With PET-OMat-S (machine-learned potential), we obtain for FeZnSn8 (C222) a lowest q = 0 optical phonon frequency ν_opt (minus sign if imaginary) of 37.42 cm^-1.

Calculations on Al2YLaO6 (#123) with DFT-PBE yield an atomic volume of 11 Å3/atom.

Calculations on ZrSiC2 (#186) (biaxial ε∥ = -1%, (10-10) plane) with PET-OMat-S (machine-learned potential) yield an atomic volume of 13 Å3/atom.

With DFT-PBEsol, we obtain for TiO2 (#62) ((010) biaxial strain, ε∥ = +4.5%, ε⊥ = 0) (remark: doubtful: the cells may differ in a second way, such as a distortion that only some of them made, so their differences needn't come from the stated change) a min. O–1NN distance of 1.856 Å and a largest O–ligand distance in the first coordination shell of 2.078 Å.

With DFT-PBE, we obtain for Ce2YLuO6 (Pm) an atomic volume of 15 Å3/atom.

With r2SCAN+D3(BJ), we obtain for orthorhombic Ba2SiO4 (Pnma) (at 1.5 GPa) a calculated lowest direct band-gap energy E_dir of 5.496 eV.

Calculations on Zn3CdMg2O6 (#156) with DFT-PBEsol yield an orientationally averaged effective hole mass (harmonic average) of 0.685 m₀.

With DFT-PBE, we obtain for Al4In4P4Sb3As (#160) (biaxial ε∥ = -1%, (0001) plane) (remark: without LO-TO splitting) a highest Γ-point phonon frequency of 408 cm^-1.